Calculated properties

With HSE12+SOC, we obtain for LiHg2AlSe4 in I-4 a lowest optical phonon at the zone centre (negative if imaginary) of 34.24 cm⁻¹.

With Stillinger-Weber (force field), we obtain for Zn3Hg5S8 in Pm a lowest optical phonon at the zone centre (negative if imaginary) of 36.87 cm⁻¹.

Calculations on Pb3 Pd2 Zr1 in Fmm2, No. 42 with GGA-PBEsol yield a lowest optical phonon at the zone centre (negative if imaginary) of 51.22 cm⁻¹.

With PET-OMat-S (machine-learned potential), we obtain for CrTiF6 in R-3 (remark: doubtful: it relaxed to a cell whose proportions differ from the given one's by over 8%) a lowest optical phonon at the zone centre (negative if imaginary) of -235.0 cm⁻¹.

Calculations on Co3 Sb1 in Pm-3m, No. 221 with vdW-DF-cx yield a lowest optical phonon at the zone centre (negative if imaginary) of 154.5 cm⁻¹.

With PET-OMat-S (machine-learned potential), we obtain for Au1 V4 in Fmmm, No. 69 a lowest optical phonon at the zone centre (negative if imaginary) of 21.67 cm⁻¹.

Calculations on Al7 Fe2 Mn2 in C2/m, No. 12 with PET-OMat-S (machine-learned potential) yield a lowest optical phonon at the zone centre (negative if imaginary) of 140.3 cm⁻¹.

With EAM (force field), we obtain for Ag2 Al1 Ti1 in P4/mmm, No. 123 (on the lattice of TiCu2Al) (remark: doubtful: it relaxed to a cell whose proportions differ from the given one's by over 8%) a lowest optical phonon at the zone centre (negative if imaginary) of 118.5 cm⁻¹.